Simulation summary

r2SCAN meta-GGA run on ErPt3Ga2 (No. 194) (remark: 4f moments left out) finished: net spin moment = 0.00 μB/atom
r2SCAN+rVV10 run on orthorhombic calcium dihydride finished: mass density = 2.00 g/cc, energy relative to the most stable decomposition products = -365 meV per atom, atomisation energy per atom = 2.99 eV atom⁻¹; vs experiment: density = 1.9 g/cm³ (orthorhombic, calculated from unit cell), cohesive energy = 2.75 eV per atom
HSE06 hybrid DFT run on LiPH2Se2 (No. 12) finished: calculated minimum direct band gap = 2.62 eV
r2SCAN meta-GGA run on LiY2GaO (No. 123) finished: ΔHf = -1.63 eV atom⁻¹
r2SCAN meta-GGA run on Y2Mn2Co15 (R-3m) finished: magnetization μ_0M (r2SCAN) = 1.51 T, μ0H_a (r2SCAN, self-consistent) = 2.1 T, self-consistent r2SCAN energy-product limit = 453 kJ/m³, dimensionless magnetic hardness calculated self-consistently with r²SCAN = 0.83
r2SCAN meta-GGA run on niobium monoboride (No. 69), ISPIN = 1 finished: mass density = 7.32 g/cc, atomisation energy per atom = 6.99 eV atom⁻¹, density of states at the Fermi energy = 0.288 per eV per atom; vs experiment: NbB (orthorhombic, Cmcm): density = 7.6 g/cm³ (theoretical density)
HSE06 hybrid DFT run on triclinic Na4P4O12·4H2O finished: calculated minimum direct band gap = 7.30 eV
r2SCANh run on Sr4Sn3O10 (No. 64) finished: calculated minimum direct band gap = 4.36 eV, mass density = 5.591 g/cc
r2SCAN meta-GGA run on Fe4AlGe (No. 156) finished: mass density = 7.41 g/cc, atomisation energy per atom = 4.34 eV atom⁻¹
DFT (PBEsol) run on GaSnO3 (No. 162), (11-20) face finished: surface formation energy = 0.89 J/m2
PBEsol+DMFT at 600 K, paramagnetic run on Sr3CuRhO6 (C2/c) finished: instantaneous local moment (DFT+DMFT) = 1.398 μB, long-time local moment from DMFT = 0.81 μB
r2SCAN meta-GGA run on L12 CrPt3 (No. 221) finished: B0 = 237 GPa